{"compound": "BaSrPb6", "space_group": "Fm-3m", "method": "PBE+D3(BJ)", "remark": "doubtful: the cell and its end members may not have kept one structure", "mixing enthalpy with respect to Pm-3m SrPb3 and Pm-3m BaPb3 [meV per atom]": 5.554}